Formula & Symmetry & Case & Theory & Remark & Result \\
\hline
ZnCoTi(PO$_4$)$_3$ & #161 & - & r²SCAN+U & - & rms vibrational amplitude of phosphorus in the c direction at 298 K 0.078 Å; u$_{rms}$ of P perpendicular to c at 298 K 0.067 Å; rms vibrational amplitude of oxygen in the c direction at 298 K 0.103 Å; u$_{rms}$ of O perpendicular to c at 298 K 0.101 Å \\
C$_{14}$H$_{12}$Co$_3$N$_2$O$_{12}$ & #2 & temperature: 300 K & r²SCAN+rVV10 & - & lattice thermal conductivity along the a axis 2.7 W/m·K; b-axis lattice thermal conductivity 2.5 W/m·K; κ$_L$,c 3.1 W/m·K \\
Yb$_2$O$_2$(CN$_2$) & #164 & temperature: 600 K & DFT-r2SCAN & - & cubic anharmonic force as a percentage of the harmonic force at classical thermal displacements 22; % of heat-carrying phonon scattering from 4ph processes 21; tunnelling contribution as a percentage of thermal conductivity 10 \\
MgZn3F8 & Cm & electrons & HSE06 + SOC & - & Seebeck coefficient (1e+18 cm⁻³ doping, 600 K) -500 uV/K; Seebeck coefficient (1e+19 cm⁻³ doping, 600 K) -304 uV/K; Seebeck coefficient (1e+20 cm⁻³ doping, 600 K) -128 uV/K \\
AgCd$_2$GaTe$_4$ & #121 & - & r²SCAN + SOC & The undoped crystal's own electrons and holes change the coefficient by 10 μV/K or more up to 10¹⁸ per cm³ at 900 K, and the second set's often at heavier doping and lower temperature too. Those values hang on the gap, and on giving electrons and holes the same relaxation time. r2SCAN usually makes a gap too narrow. HSE06 gives these bands a gap of 1.18 eV & thermopower S (undoped, T = 600 K) -467 uV/K; thermopower S (undoped, T = 900 K) -305 uV/K \\
ordered Mg$_{0.75}$Cd$_{0.25}$Te & #115 & valence-band holes & HSE06 + SOC & - & Seebeck coefficient (1e+18 cm⁻³ doping, 900 K) 669 uV/K; Seebeck coefficient (1e+19 cm⁻³ doping, 900 K) 471 uV/K; Seebeck coefficient (1e+20 cm⁻³ doping, 900 K) 277 uV/K; Seebeck coefficient (1e+21 cm⁻³ doping, 900 K) 114 uV/K \\
SnP$_3$O$_9$ & #149 & valence-band holes & HSE06 + SOC & The holes are so heavy that they may hop rather than move in bands, which the calculation assumes & Seebeck coefficient (1e+18 cm⁻³ doping, 900 K) 730 uV/K; Seebeck coefficient (1e+19 cm⁻³ doping, 900 K) 531 uV/K; Seebeck coefficient (1e+20 cm⁻³ doping, 900 K) 331 uV/K; Seebeck coefficient (1e+21 cm⁻³ doping, 900 K) 114 uV/K \\
HfTaMoO$_6$ & #163 & temperature: 300 K & r²SCAN+U & - & phonon frequency below which 50% of the heat is carried for a grain size of 100 nm 93 1/cm; phonon frequency below which 90% of the heat is carried for a grain size of 100 nm 270 1/cm \\
SnTeSe & #12 & - & r²SCAN+rVV10 & - & vib. free energy (50 K) 20 meV atom⁻¹; vib. free energy (100 K) 13 meV atom⁻¹; vib. free energy (200 K) -15 meV atom⁻¹; vib. free energy (298 K) -54 meV atom⁻¹; vib. free energy (600 K) -219 meV atom⁻¹; vib. free energy (1000 K) -497 meV atom⁻¹ \\
La$_6$NiGe$_2$S$_{14}$ & #143 & - & DFT-r2SCAN & - & closest Ge–S contact distance 2.18 Å; closest Ni–S contact distance 2.55 Å; closest La–S contact distance 2.84 Å \\
cooperite (platinum monosulfide) & - & - & DFT-r2SCAN & - & mean force-constant self-term for Pt 251 N/m; mean force-constant self-term for S 267 N/m \\
SrZrV$_2$O$_8$ & #164 & conduction-band electrons & HSE06 + SOC & - & Seebeck coefficient (1e+18 cm⁻³ doping, 300 K) -578 uV/K; Seebeck coefficient (1e+19 cm⁻³ doping, 300 K) -382 uV/K; Seebeck coefficient (1e+20 cm⁻³ doping, 300 K) -203 uV/K; Seebeck coefficient (1e+21 cm⁻³ doping, 300 K) -74 uV/K \\
BaSnSi₂O₆ & Cmcm, orthorhombic & electrons & HSE06 + SOC & - & peak thermoelectric power factor per relaxation time at 300 K 7.2 ×10¹⁰ W/(m K² s); peak thermoelectric power factor per relaxation time at 600 K 18 ×10¹⁰ W/(m K² s); peak thermoelectric power factor per relaxation time at 900 K 30 ×10¹⁰ W/(m K² s) \\
BaCd2Ge2 & I4/mmm & - & DFT-r2SCAN & - & per-axis rms displacement of Ba atoms from equilibrium at 298 K 0.110 Å; per-axis rms displacement of Cd atoms from equilibrium at 298 K 0.121 Å; per-axis rms displacement of Ge atoms from equilibrium at 298 K 0.112 Å \\
MnTeSe$_4$ & #12 & - & r²SCAN+rVV10 & - & vib. free energy (50 K) 24 meV atom⁻¹; vib. free energy (100 K) 19 meV atom⁻¹; vib. free energy (200 K) -5 meV atom⁻¹; vib. free energy (298 K) -40 meV atom⁻¹; vib. free energy (600 K) -191 meV atom⁻¹; vib. free energy (1000 K) -452 meV atom⁻¹ \\
MgZnGeO$_4$ & #91 & - & DFT-r2SCAN & - & theoretical band-gap energy 3.53 eV \\
Ba2CaAl2As4 & C2/m & at 300 K & r²SCAN+rVV10 & - & median mean free path of heat carriers 24 nm; median group velocity v$_g$ of the heat carriers 2.1 km/s; median heat-carrier lifetime 11 ps \\
CaCoOS & P63mc & - & r²SCAN and HSE06 & - & C11 140 GPa; C12 59.3 GPa; C13 54.4 GPa; C33 100 GPa; C44 38.9 GPa \\
SnBSe$_3$ & #1 & temperature: 600 K & r²SCAN+rVV10 & - & frequency at which the normalised accumulated lattice thermal conductivity reaches 50% 23 1/cm; frequency at which the normalised accumulated lattice thermal conductivity reaches 90% 113 1/cm \\
MgGaAlTeSe$_3$ & #1 & - & DFT-r2SCAN & signs depend on the cell's orientation & second-order nonlinear coefficient d$_{14}$ -24.3 pm/V; second-order nonlinear coefficient d$_{11}$ -6.82 pm/V; second-order nonlinear coefficient d$_{13}$ -6.21 pm/V; second-order nonlinear coefficient d$_{32}$ -5.35 pm/V; second-order nonlinear coefficient d$_{23}$ 4.96 pm/V; second-order nonlinear coefficient d$_{33}$ -3.47 pm/V \\
SrAlH$_5$ & #57 & temperature: 300 K & DFT-r2SCAN & - & lattice contribution to the thermal conductivity 4.6 W/m·K; lattice thermal conductivity without isotope scattering 4.7 W/m·K; lattice thermal conductivity including grain-boundary scattering (100 nm grains) 3.2 W/m·K; thermal diffusivity due to phonons 2.6 mm²/s; isochoric heat capacity per unit volume 1.78 MJ/(m³ K); specific-heat-weighted anharmonic phonon linewidth in percent of frequency 2.5 \\
Mg3TeO6 & R3 & - & DFT-r2SCAN & - & maximum thickness-shear electromechanical coupling coefficient k² 1.4 %; largest effective transverse piezoelectric coefficient of a clamped film 0.35 C/m²; maximum energy harvesting figure of merit 1.6 GPa \\
AgBiCu$_2$F$_8$ & #97 & - & r²SCAN and HSE06 & - & high-frequency dielectric constant 2.78; ionic dielectric constant ε$_{ion}$ 7.53; index of refraction (n) 1.67; double refraction 0.021; below-bandgap Fresnel reflectance 0.063; electronic polarisability 14.3 Å³ per formula unit \\
Sr2Ca3Sb4 & P21/c & holes & HSE06 + SOC & - & Seebeck coefficient (1e+18 cm⁻³ doping, 300 K) 504 uV/K; Seebeck coefficient (1e+19 cm⁻³ doping, 300 K) 310 uV/K; Seebeck coefficient (1e+20 cm⁻³ doping, 300 K) 143 uV/K; Seebeck coefficient (1e+21 cm⁻³ doping, 300 K) 49 uV/K \\